First-principles data

1. OH-terminated α-cristobalite SiO₂(101) bearing 4.9 single Si–OH groups per square nanometer, C atom (in C10H10LaO3; bonded to H, 2 C and La; C-C 1.41 to 1.42 Å, C-La 2.83 Å; one of 5 alike) of the adsorbed product of the step O-La(C5H5)2* + O3 → O-La(C5H5)(C5H5O3)* (earlier: LaCp3 binds at O-H and loses Cp as CpH), coverage 0.61 per nm²: r2SCAN on r2SCAN+rVV10 geometries (remark: the product may have lower forms) Bader charge of C (ground state) -0.10 e, Bader charge of C (with the core hole, counting its charge) -1.27 e, adsorbate's gain of Bader electrons with the core hole (which overstates the charge transfer) 0.10, range of the initial-state C 1s shifts over the like atoms (highest less lowest) 0.11 eV